Computed values

monoclinic Na4Ni3AuF12 (P21/c) was studied in r²SCAN, where its net magnetic moment equals 0.00 μB per atom.

Within r²SCAN, trigonal AuGaZrO4 (P31m) is found to have a volume of 12.6 Å³ per atom.

Within r²SCAN, pyrite-type magnesium ditelluride (Pa-3) is found to have a shear modulus of 25 GPa and a Young's modulus of 63 GPa.

triclinic Ta21Os8C18 (P-1) (NM calculation) was studied in r²SCAN, where its shear modulus equals 132 GPa and its Young's modulus equals 351 GPa.

Within r²SCAN, orthorhombic Zr2IrSn (Pmn21) is found to have a volume of 21.1 Å³ per atom.

triclinic ZrVTe4 (P-1) was studied in r²SCAN+rVV10 (remark: the magnetic order is undecided), where its largest atomic moment equals 1.80 μB, its magnetisation equals 0.10 T, its size of the spin polarisation at Fermi level equals 33 % and its lead of parallel spins over the best other order equals -1 meV per magnetic atom.

Within r²SCAN, monoclinic Mg2Al4ZrSiN8 (Pm) is found to have a formation energy of -1.50 eV per atom.

CuAuSeO4 (Imma) was studied in r²SCAN+rVV10, where its formation energy equals -0.41 eV per atom.

rhombohedral BiNbReO6 (R3) (transition: Néel) was studied in HSE06 fit to orders, where its Curie-Weiss temperature by the fit to orders in HSE06 equals -579 K.

The (103) facet of tetragonal Mn4SnTe2 (I4/mmm) was studied in r²SCAN+rVV10, where its surface energy equals 0.84 J/m².

cubic Nb2SiO4 (Fd-3m) was studied in r²SCAN, where its volume equals 10.8 Å³ per atom.

tetragonal dipotassium oxide (I41/amd) was studied in r²SCAN, where its net magnetic moment equals 0.00 μB per atom.

RuIr2O7 (P21/c) was studied in r²SCAN+rVV10, where its volume equals 11.0 Å³ per atom.

triclinic Mn2CrSbS6 (P1) was studied in r²SCAN+rVV10 (remark: the magnetic order is undecided), where its net magnetic moment equals 0.93 μB per atom.

Within r²SCAN, the (10-12) surface of nickeline (NiAs) (P63/mmc) (no spin) is found to have a surface energy of 0.98 J/m².

monoclinic ThCuAsSe (P21/c) was studied in HSEsol, where its calculated least direct gap equals 0.86 eV, its calculated band gap with spin-orbit coupling equals 0.76 eV, its density equals 8.84 g/cm³ and its energy above competing phases equals 29 meV/atom.